{"compound": "LaCuS2", "space_group": "#156", "system": "at p = 2 GPa", "method": "r2SCAN", "total (electronic + ionic) dielectric constant": 14.4}
{"compound": "brownmillerite Sr2In2O5", "system": "under uniaxial strain of +2% in the [001] direction, other dimensions fixed", "method": "PBEsol", "remark": "doubtful", "total (electronic + ionic) dielectric constant": 14.7}
{"compound": "Zn2Si2PAs3", "space_group": "#5", "method": "PBEsol", "remark": "doubtful", "total (electronic + ionic) dielectric constant": 14.0}
{"compound": "BeZn2S3", "space_group": "#44", "method": "PBEsol", "total (electronic + ionic) dielectric constant": 8.6}
{"compound": "MgTe", "space_group": "F-43m", "system": "+1.6% biaxial strain in the (001) plane", "method": "PBEsol", "total (electronic + ionic) dielectric constant": 8.0, "lab value": "unstrained MgTe (β, wurtzite, P63mc): static permittivity = 6.1"}
{"compound": "LiTiNO", "space_group": "#59", "method": "PBEsol", "remark": "doubtful", "total (electronic + ionic) dielectric constant": 116.0}
{"compound": "YInSc2Al2N6", "space_group": "#8", "system": "[001]–[010] shear strain: +1.5%", "method": "PBEsol", "total (electronic + ionic) dielectric constant": 42.6}
{"compound": "BaScAgSe3", "space_group": "#63", "method": "PBEsol", "remark": "doubtful", "total (electronic + ionic) dielectric constant": 25.0}